Computed values

With HSE06, we obtain for orthorhombic AlIn2N3 (space group Cmc21, #36) (-2.4% equibiaxial strain in (100), other strain components zero) a calculated band gap of 2.17 eV.
With PBEsol, we obtain for trigonal Be7HgS6Te2 (space group P3m1, #156) a volume of 17.3 Å³ per atom.
With PET-OMat-S (machine-learned potential), we obtain for Ta5NbN6 (space group Cm) (-3% uniaxial strain along [010], other dimensions held) an energy relative to the unstrained cell of 21.79 meV/atom and a uniaxial stress, positive in tension of -20.54 GPa.
With r2SCAN+D3(BJ), we obtain for cubic Sb2O3 (space group Fd-3m, #227) (+0.5% biaxial strain parallel to (001)) a density of 5.688 g/cm³, a mean distance to the nearest neighbour of 1.987 Å, a shortest distance from Sb to its first shell of neighbours of 1.987 Å, a longest distance from Sb to its first shell of neighbours of 1.988 Å and a strain normal to the (001) plane of -0.295 %. Experimentally, unstrained Sb2O3 (senarmontite, Fd-3m) has a density of 5.5 g/cm³ (specific gravity of mineral).
With PBE, we obtain for orthorhombic Ge2N2O (space group Cmc21, #36) an elastic Debye temperature of 497.8 K.
Calculations on trigonal CrZrN2 (space group P-3m1, #164) with PW91 (remark: not the ground state) yield a density of states within about 0.2 eV of the Fermi level of 0.329 states/eV per atom, a mean Fermi velocity of 3.603 10⁵ m/s, a spin polarisation near the Fermi level of 44.26 % and a largest spin moment on one atom of 2.382 μB.
With LDA, we obtain for orthorhombic BC2N (space group P2221, #17) a calculated smallest direct gap of 2.101 eV.
With PBE, we obtain for trigonal SnSi5 (space group P3m1, #156) a volume of 22.8 Å³ per atom.